| compound | method | remark | κAF at room temperature [W/(m K)] | thermal diffusivity D at room temperature [mm²/s] |
|---|---|---|---|---|
| a-As26Se41S33 (at.%) | r²SCAN+rVV10 | a learned potential made the glass; this method failed its lab check; its conductivities tend to be low | 0.149 | 0.109 |
| a-(In2O3)0.342(ZnO)0.295(SnO2)0.242(HfO2)0.121 | r²SCAN+rVV10 | a learned potential made the glass; this method failed its lab check; its conductivities tend to be low | 0.789 | 0.311 |
| amorphous Al76Si24 oxynitride with 48% N | r²SCAN+rVV10 | a learned potential made the glass; this method failed its lab check; its conductivities tend to be low | 1.44 | 0.620 |
| a-Ge23Sb29Se24S24 (at.%) | r²SCAN+rVV10 | a learned potential made the glass; this method failed its lab check; its conductivities tend to be low | 0.164 | 0.120 |